DFT results

Within DFT (r2SCAN), AlAs (space group F-43m) doped with Se to 1.4×10²¹ cm⁻³ (6.25% substitution of As) (periodic doping, neutral charge state, lattice vectors held at pristine r2SCAN values, -43m symmetry at the dopant) (remark: not checked against measurements) is found to have a mean nearest-neighbor distance of Se of 2.555 Å, a displacement of Se from the lattice site of 0.00 Å and a mean nearest-neighbor distance of the replaced atom in the undoped host of 2.459 Å.